First-principles data

Compound, Symmetry, System, Method, Remark, Result
tetragonal PtCo₄, No. 87, -, r2SCAN, -, net moment 1.57 μB per atom
CaRhO6Br, P312, on the lattice of SrRhO6Br, MACE-MPA-0+D3(BJ) (machine-learned potential), -, elastic constant C44 15.48 GPa; Poisson's ratio (Hill average) 0.255; longitudinal speed of sound in a polycrystal 4.317 km/s; transverse speed of sound in a polycrystal 2.477 km/s; elastic Debye temperature 338.4 K
orthorhombic Ir₃Co₂, No. 65, -, r2SCAN, -, density of states within about 0.2 eV of the Fermi level 0.907 states/eV per atom; spin polarisation near the Fermi level -11.13 %; largest spin moment on one atom 2.053 μB
LiAlC4N4, P-43m, -, PBEsol, without LO-TO splitting, top optical phonon 2271 cm⁻¹